Calculated properties

Task: estimate the r2SCAN+rVV10 result for a bilayer of H-WSeTe (Se-W-Te from the bottom) on H-WSeTe (Te-W-Se from the bottom) sliding from AbA BcB to AbA CaC stacking (stacking listed bottom to top, anions in uppercase) (remark: this method missed its lab check).
Answer: domain wall width w_shear (FK model) 4.09 nm

Task: estimate the rev-vdW-DF2 result for MoSSe bilayer sliding from AbA BcB to AbA CaC stacking, lower layer S-Mo-Se and upper layer Se-Mo-S from the bottom (out-of-plane pressure of 1 GPa, stacking labeled bottom to top, anions in uppercase) (remark: the same calculation in r2SCAN+rVV10 missed its lab check; sensitive to the choice of valence shells).
Answer: domain wall width w_shear (FK model) 3.34 nm

Task: estimate the r2SCAN+rVV10 result for WSSe bilayer sliding from AbA BcB to AbA CaC stacking, lower layer Se-W-S and upper layer S-W-Se from the bottom (out-of-plane pressure of 2 GPa, stacking labeled bottom to top, anions in uppercase) (remark: this method missed its lab check).
Answer: domain wall width w_shear (FK model) 3.28 nm

Q: What does LDA give for antiparallel bilayer MgI2 sliding from AbC AcB to AbC BaC stacking (stacking listed bottom to top, anions in uppercase) (remark: the same calculation in r2SCAN+rVV10 missed its lab check)?
A: The domain wall width w_shear (FK model) is 3.27 nm.

Task: estimate the rev-vdW-DF2 result for parallel-aligned 2L GaS under interlayer sliding from AbbA-BccB to AbbA-CaaC stacking (out-of-plane pressure of 2 GPa, stacking labeled bottom to top, anions in uppercase) (remark: the same calculation in r2SCAN+rVV10 missed its lab check).
Answer: domain wall width w_shear (FK model) 2.95 nm

Q: What does optB86b-vdW give for an antiparallel bilayer of CdI2-type ZnBr2 sliding from AbC AcB to AbC BaC stacking (sites lettered from the bottom, anions in capitals) (remark: the same calculation in r2SCAN+rVV10 missed its lab check; sensitive to the choice of valence shells)?
A: The domain wall width w_shear (FK model) is 3.08 nm.